Calculated properties

hexagonal boron nitride, vacancy–hydrogen defect pair (V_B–Hᵢ), at the measured lattice, charge -1, C2v symmetry
functional: PBEsol
hydrogen–nitrogen bond distance in the defect center: 1.039 Å
H···A distance (A = nearest acceptor faced by the defect H, here N): 1.828 Å

polar orthorhombic (Pca21) Hf0.5Zr0.5O2 with Ga on 6.25% of the cation sites, Sc on 6.25% of the cation sites and compensating vacancies on 3.12% of the O sites, stress-free, one quasi-random Hf14Zr14Ga2Sc2O62 cell, uniform polarization reversal with the polar and spacer layers swapping roles
functional: r2SCAN+rVV10
remark: this method missed its lab check; a more distorted form of the stress-free polar phase is lower; real films switch at far lower fields
intrinsic E_c from the steepest slope of the path (forward): 11.1 MV/cm
intrinsic coercive field for backward switching, from the steepest slope of the energy path: 5.5 MV/cm